Simulation summary

PET-OMat-S (machine-learned potential) gives the (001) Fe4Ni surface [#139] (14.2 Å slab) a surface energy of 2.56 J/m2. DFT-PBE predicts that the (010) MoNbSi8W2 surface [#65] (11.9 Å slab) (remark: doubtful: it includes the strain energy of another functional's geometry) has a surface energy of 2.32 J/m2. DFT-PBEsol gives the (11-20) CSi6Sn surface [#160] (11.3 Å slab) (remark: doubtful: it includes the strain energy of another functional's geometry) a surface energy of 0.90 J/m2. SevenNet-0 (machine-learned potential) gives the (110) surface of LiGaS2 [I-42d] (4.0 Å film) a surface energy of 0.31 J/m2. DFT-PBEsol predicts that the (11-20) Cs2F6Sn surface [#164] (12.6 Å slab) has a surface energy of 0.26 J/m2. DFT-PBE predicts that the (010) m-HfO2 surface (7.8 Å slab) has a surface energy of 2.38 J/m2. DFT-PBEsol gives the (010) Ge2NiPt surface [#26] (17.9 Å slab) a surface energy of 1.89 J/m2. PET-OMat-S (machine-learned potential) predicts that the (111) surface of Ag3Pd [Pm-3m] (4.7 Å film) has a surface energy of 0.89 J/m2. DFT (LDA) gives the (010) ordered Ga0.5Al0.5As surface [#8] (4.0 Å slab) (remark: doubtful: it includes the strain energy of another functional's geometry) a surface energy of 0.68 J/m2. DFT-PBEsol predicts that the (010) InN3ScY surface [#44] (7.1 Å slab) (remark: doubtful: it includes the strain energy of another functional's geometry) has a surface energy of 1.17 J/m2. DFT-PBE predicts that the (11-20) Ag2AlCu surface [#156] (4.2 Å slab) (remark: doubtful: it includes the strain energy of another functional's geometry) has a surface energy of 1.10 J/m2. DFT-PBE predicts that the (010) ordered Sn0.5Ge0.5N surface [#46] (3.9 Å slab) has a surface energy of 1.00 J/m2. DFT-PBE gives the (110) surface of zinc-blende ZnS [F-43m] (11.4 Å film) (remark: doubtful: it includes the strain energy of another functional's geometry) a surface energy of 0.43 J/m2. DFT (LDA) gives the (001) surface of CoB [Pnma] (5.8 Å film) a surface energy of 3.76 J/m2. DFT-r2SCAN predicts that the (110) ordered Sc0.5Al0.5N surface [#123] (8.7 Å slab) (remark: doubtful: it includes the strain energy of another functional's geometry) has a surface energy of 1.12 J/m2. DFT (LDA) gives the (110) zinc blende CdS surface [#216] (6.2 Å slab) a surface energy of 0.64 J/m2.